| formula | space group | system | theory | remark | result |
|---|---|---|---|---|---|
| Si | - | Nb_i center, most stable configuration of each charge state | DD-r2SCAN | - | relaxation volume of the defect with charge 0 7.6 Å^3; slope of the defect formation energy versus biaxial strain in the (001) plane (tensile positive) for charge state 0 -59 meV/%; strain derivative of the defect formation energy for uniaxial stress along [110] (tensile strain positive), charge state 0, minimum over defect orientations -33 meV/%; strain sensitivity of the defect formation energy under [110] uniaxial tensile stress, signed maximum over orientations (q = 0) -23 meV/% |
| amorphous mixed oxide of indium, gallium and zinc in the atomic proportions 3:1:1 | - | In atom (bonded to 6 O; 3.97 Å from the defect) at an O vacancy holding one H (charge -1; as H on metal; the missing O was bonded to 3 In; nearest metals In at 1.8 Å, In at 2.0 Å, In at 2.5 Å, Zn at 2.6 Å and In at 3.6 Å) | LAK on r2SCAN geometries | such values missed their lab check, which had only other elements; a learned potential made the glass; metals trap two of the electrons, and in HSE06 such forms are almost never as stable as charge +1 | quadrupole coupling constant C_Q of ¹¹⁵In -172 MHz |
| bixbyite In2O3 | - | (Ti_In + V_In) complex, charge -1, spin 1/2, on the In site with 6 O at a mean 2.18 Å and the In site with 6 O at a mean 2.19 Å, about C1 symmetry, nucleus: O with 4 In at 2.17 to 2.25 Å, 2.72 Å from the atom with the most spin | r2SCAN on HSE06 geometries | this charge is never the stable one | ¹⁷O quadrupole coupling constant 1.83 MHz; local spin population from Voronoi analysis 0.055 electrons |
| slab model of the monoclinic Hf0.5Zr0.5O2 (100) surface (P21/c, free-standing, 8 cation layers) | - | bare, with alternating planes of hafnium and zirconium | HSE06 on r2SCAN+rVV10 geometries | not checked against measurements; the k-mesh can miss a band edge | mean ionization potential (IP) of the top and bottom surfaces 8.24 eV; electron affinity averaged over both surfaces 3.20 eV; calculated band gap (counting any surface states) 5.04 eV |
| CHCHC(a) → CCHC(a) + H(a) on the Ir(211) facet | - | - | optB88-vdW//rev-vdW-DF2 | the same calculation in rev-vdW-DF2 missed its lab check | energy barrier for the surface reaction from the adsorbed initial state 1.31 eV |
| the reaction RuCl3* → RuCl2* + Cl* on Ru/Si-terminated CsCl-type RuSi(110) | - | - | rev-vdW-DF2 | this method missed its lab check; the saddle has no imaginary mode on a rigid slab | energy barrier for the surface reaction from the adsorbed initial state 0.35 eV |
| oxygen vacancy in amorphous In–Ga–Zn–O (In:Ga:Zn = 4:1:1) | - | Δμ = 0 relative to ½O2, EF = CBM, sample 3 with 174 atoms | HSE06 (relaxed in HSE06) | a learned potential made the glass; not checked against measurements | ΔEf of the most stable configuration among the sites, q = +2 2.01 eV; ΔEf of the most stable configuration among the sites, q = 0 2.61 eV |
| gas-phase dissociative ionization e⁻ + CuCl(thf) → Cu(thf) + Cl⁺ + 2 e⁻ | - | thf: tetrahydrofuran | PBE0-D3(BJ)//ωB97X-D3(BJ) | not checked against measurements | reaction threshold energy from thermochemistry at 0 K 17.73 eV |
| Zn at the symmetric (11-23)[1-100] tilt GB in Ru (hcp) | - | substitutional at Ru site, 3.63 solute atoms/nm² | PBEsol + Landauer transport | the same calculation in r2SCAN missed its lab check on pure metals' clean boundaries; may not be converged | added area-specific resistance vs. the undoped boundary 0.010 fΩ m²; ASR (area-specific resistance) 0.658 fΩ m²; average electron reflection coefficient 53.3 %; specific Landauer conductance (per unit area) 0.8096 ×10¹⁵ S/m² |
| w-AlN with 12.5% of the cation sites occupied by Mg and 12.5% by Hf (dopants filling adjacent c-planes in sequence) | - | Al36Mg6Hf6N48 cell at its equilibrium lattice parameters | r2SCAN+rVV10 | - | basal-plane static dielectric constant at fixed strain 8.73; static k value along c at fixed strain 9.68 |
| TaN(001)/a-HfO2/TaN(001) MIM structure with 4.8 added oxygen atoms per nm² | - | Ta atom (bonded to 6 N at 2.16 to 2.37 Å and 2 Ta at 2.75 to 2.78 Å; 4.3 Å into the electrode from the electrode's outer plane) in a stack | PBEsol ΔSCF on r2SCAN geometries | atoms' shifts narrowly missed their lab check; one small model of the interface; the stack has a lower, rebuilt form | ΔEB(Ta 4f) relative to TaF5 vapor (solid referred to the Fermi level, vapor to the vacuum level) -11.43 eV; Ta 4f core-level shift (CLS) with respect to the mean line inside the electrode -0.04 eV; initial-state contribution to the Ta 4f core-level shift relative to the mean line inside the electrode -0.10 eV; final-state term of ΔEB(Ta 4f) relative to the mean EB in the electrode interior 0.06 eV |
| gas-phase negative ion formation via e⁻ + WH2F → WHF + H⁻ | - | - | CCSD(T)//ωB97X-D3(BJ) | not checked against measurements | reaction threshold energy from thermochemistry at 0 K 2.29 eV |
| gas-phase addition of HCl to WOF4 to form W(OH)ClF4 | - | - | transition-state theory with Eckart tunneling on ωB97M-V//ωB97X-D3(BJ) | not checked against measurements; may be far slower at low pressure | log10 of the high-pressure-limit rate constant (cm³ molecule⁻¹ s⁻¹) at 100 °C -24.9; log10 of the high-pressure-limit rate constant (cm³ molecule⁻¹ s⁻¹) at 200 °C -22.5; log10 of the high-pressure-limit rate constant (cm³ molecule⁻¹ s⁻¹) at 300 °C -20.8; log10 of the high-pressure-limit rate constant (cm³ molecule⁻¹ s⁻¹) at 400 °C -19.6 |
| reaction Ti(Cp)* → Ti* + (Cp)* on N/Ti-terminated TiN(100) | - | - | RPBE//rev-vdW-DF2 | the saddle has no imaginary mode on a rigid slab; the top lies below the separated reactants or products | energy barrier for the surface reaction from the adsorbed initial state 2.38 eV |
| missing Si atom close to the Si3N4/Si(001) heterointerface | - | 1.1 Å inside Si, measured from interface 2, 2 N + 2 Si bonded | HSE06 | one site in one model; includes a wider rearrangement of the stack; this method missed its lab check | effective electron correlation energy, U_eff, of the defect in charge state -1 0.35 eV |
| a free-standing (111) film of 5 cation layers cut from polar orthorhombic (Pca21) ZrO2 | - | polar axis c, with 2 × (O replaced by NH) on each face per 46 Å² cell | LDA on r2SCAN+rVV10 geometries | not checked against measurements | bulk energy difference ΔE, parent phase minus monoclinic (P21/c) phase 40.1 meV per cation |
| ZnO | - | Nb_Zn center, charge +3, atom: O with 1 Nb at 1.89 Å and 3 Zn at 2.09 to 2.22 Å, 1.9 Å from the defect | HSE06 ΔSCF on r2SCAN geometries | such values missed their lab check | ΔEB(O 1s) relative to the perfect crystal 2.25 eV |
| AlN(0001) with 75% NH2 and 25% NH3 on the top-layer Al sites | - | Cl atom (bonded to Al; accepting an H bond from N; one of 3 alike) of intact adsorbed AlCl3, surface coverage 1.00 nm⁻² | PBEsol ΔSCF on r2SCAN+rVV10 geometries | not checked against measurements; the slab has an unscreened polarization field | Cl 2p3/2 core-level shift with respect to Al-bound Cl in gaseous AlCl3 -4.96 eV |
| OH⁺ + Sr(OH) + 2e⁻ fragmentation channel of gas-phase Sr(OH)2 under electron impact | - | - | CCSD(T)//ωB97X-D3(BJ) | not checked against measurements | reaction threshold energy from thermochemistry at 0 K 17.39 eV |
| fragmentation of an isolated Zr(SiH3)4 molecule into Zr(SiH3)3⁻ and SiH3 upon electron attachment | - | - | CCSD(T)//ωB97X-D3(BJ) | not checked against measurements | reaction threshold energy from thermochemistry at 0 K 0.35 eV |
| clean W(110) surface | - | reaction ethanedithiol → S* + C2H4* + S* + H* + H* (in which further bonds part too; ethanedithiol = 1,2-ethanedithiol), surface cell area 1.13 nm² | optB88-vdW//r2SCAN+rVV10 | r2SCAN+rVV10 missed its lab check on barriers; other bonds change too; the saddle covers only part of the step; the saddle may be that of another motion | ETS − EIS, with the adsorbed state as initial state (IS) 0.31 eV; ΔE‡ relative to the separated reactants -2.23 eV |
| ZrCl4 on bare tetragonal rutile SnO2(110) | - | molecularly adsorbed at 0.78 per nm² | rev-vdW-DF2//r2SCAN+rVV10 | not checked against measurements; partly dissociated, with a bond stretched by over 18%; depends on the slab's thickness; at best metastable, as a reacted form is lower in r2SCAN+rVV10 | E_slab+ads − E_slab − E_ads,free -2.73 eV |
| clean Cu(111) versus β-Si3N4(0001) with surface densities of 6.0 nm⁻² OH and 6.0 nm⁻² NH | - | initial uptake of (cyclopentadienyl)trimethoxohafnium with no inhibitor, under 10 Pa of precursor | transition-state theory on optB88-vdW//r2SCAN+rVV10 (no better than guessing on published processes) | r2SCAN+rVV10 missed its lab check on sticking probabilities; first steps on ideal surfaces, not a film's selectivity; the limits are for a further step that takes 1 s or no time; the slab has a lower form; this approach missed its lab check on selectivity | lower bound on log10 of the Cu(111):hydroxylated Si3N4 uptake-rate ratio at 150 °C -6.0; lower bound on log10 of the Cu(111):hydroxylated Si3N4 uptake-rate ratio at 250 °C -8.6; lower bound on log10 of the Cu(111):hydroxylated Si3N4 uptake-rate ratio at 350 °C -9.9; upper limit of lg of the ratio of uptake rates, Cu(111) over hydroxylated Si3N4, at 150 °C -4.4; upper limit of lg of the ratio of uptake rates, Cu(111) over hydroxylated Si3N4, at 250 °C -5.0; upper limit of lg of the ratio of uptake rates, Cu(111) over hydroxylated Si3N4, at 350 °C -4.9 |
| non-polar orthorhombic (Pbcn) HfO2 with Co on 9.38% of the cation sites and compensating vacancies on 4.69% of the O sites | - | stress-free, one quasi-random Hf29Co3O61 cell | r2SCAN+rVV10 | - | effective number of nearest neighbors of Co 4.9; average bond length of Co 2.041 Å; effective number of nearest neighbors of Hf 5.6; average bond length of Hf 2.067 Å; effective number of nearest neighbors of O 2.9; average bond length of O 2.068 Å |
| hydroxylated m-HfO2(-111) with 2.3 terminal and 2.3 bridging OH groups per nm² | - | band of the bend of OH bonded to two Hf (the 3rd highest in wavenumber of 3 such; one mode per cell) at the reacting site after the step OH* + EtSH → SEt* + H2O, 1.3 nm² surface cell | r2SCAN+rVV10 | such values missed their lab check in r2SCAN+rVV10; the product may have lower forms | harmonic vibrational frequency 789 cm-1; harmonic wavenumber with deuterium substituted for hydrogen 586 cm-1 |
| gas-phase ion-pair formation e⁻ + Si(CH2SiMe3)F3 → Si(CH2SiMe3)F2⁺ (rearranged) + F⁻ + e⁻ | - | - | B2GP-PLYP-D3(BJ)//ωB97X-D3(BJ) | not checked against measurements | reaction threshold energy from thermochemistry at 0 K 9.17 eV |
| Cl-decorated O vacancy near the interface of amorphous SiO2 on amorphous InGaZnO4 (interface model 2) | - | at a depth of 3.2 Å in amorphous InGaZnO4 from interface 1 | HSE06 | one site in one model; not checked against measurements | Eb(Cl) at constant q = +1 (vs. free Cl atom, Eb > 0 means bound) 3.81 eV; Cl binding energy with EF at the conduction band edge of a-InGaZnO4 (free-atom reference, positive = bound) 3.18 eV |
| gas-phase reaction Al(CH3)3 + Si(OCH3)(OSiH3)3 → Al(OSi(OSiH3)3)(CH3)2 + C2H6 | - | second reactant: a molecular model of a methoxy group; surface modeled: silica | PBE0-D3(BJ)//ωB97X-D3(BJ) | not checked against measurements; the new group bends back onto the metal, which a surface may not allow | enthalpy change of the reaction at 298 K -220.4 kJ mol⁻¹ |
| Si-C bond breaking by HF2⁻ in the water-solvated SiF3-CH3 cluster model of a low-permittivity organosilicate | - | 1 further explicit water, etchant at 1 mol/L, associative path | DLPNO-CCSD(T)/CBS//B3LYP-D4 plus ωB97M-V/SMD solvation | this method missed its lab check; with so few waters the separated reactants lie too high, so the etchant seems too reactive | free energy of the pre-reaction complex with respect to the isolated reactants at 25 °C 30.3 kJ mol⁻¹; Gibbs free energy difference ΔG at 25 °C of transition state 1 (Si-F formation accompanied by H transfer) with respect to the sum of the isolated reactants 34.4 kJ mol⁻¹; ΔGIM relative to the sum of the isolated reactants (adduct intermediate, T = 25 °C) 3.8 kJ mol⁻¹; Gibbs energy of the second transition state relative to the separated reactants (Si-F forms, Si-C breaks and 2 H transfers, 25 °C) 133.3 kJ/mol; product-complex free energy at 25 °C, referenced to the free reactants -125.5 kJ mol⁻¹ |
| Cu | Fm-3m, No. 225 | molybdenum impurity atom on the (111) facet, surface: vicinal (332) (unreconstructed), step: B (close-packed, triangular microfacet), terrace width: 11.7 Å, line density: 1 Mo/7.6 Å of step, site: substitutional Mo_Cu (top layer, mid-terrace) | PBEsol | - | height h above the ideal (unrelaxed) terrace -0.03 Å; shortest molybdenum-copper distance 2.53 Å |
| atomic Al adsorbed on Al-terminated NiAl(100) | - | supercell area of 1.0 nm² | RPBE//rev-vdW-DF2 | not checked against measurements; lies above a mixture of thinner and denser layers in rev-vdW-DF2 | mean formation energy per adsorbate under Al-rich conditions (μ_Al of the bulk solid) at 10.0 nm⁻² -0.16 eV |
| gas-phase dissociative ionization e⁻ + HfEtCl3 → HfCl3⁺ + C2H5 + 2 e⁻ | - | - | ωB97M-V//ωB97X-D3(BJ) | not checked against measurements | reaction threshold energy from thermochemistry at 0 K 10.97 eV |